Computed values

Q: What does PBEsol give for U3Si [I4/mmm] (started as C2/m)?
A: The density of states within about 0.2 eV of the Fermi level is 2.083 states/eV per atom and the energy relative to the Fmmm structure is 0.000 meV/atom.